{"formula": "α-cristobalite SiO2(101) with a single-silanol density of 4.9 nm⁻²", "case": "reaction O-H* + TiI4 → O-TiI3* + HI (first ligand exchange), calculated in a cell of 1.63 square nanometers", "xc": "transition-state theory on RPBE//r²SCAN+rVV10", "remark": "r2SCAN+rVV10 missed its lab check on barriers", "log10 of the rate of crossing the barrier in s⁻¹ (from the gas at 1 Torr, per free site, 100 °C)": -17.6, "log10 of the rate of crossing the barrier in s⁻¹ (from the gas at 1 Torr, per free site, 200 °C)": -14.1, "log10 of the rate of crossing the barrier in s⁻¹ (from the gas at 1 Torr, per free site, 300 °C)": -11.8, "log10 of the rate of crossing the barrier in s⁻¹ (from the gas at 1 Torr, per free site, 400 °C)": -10.2}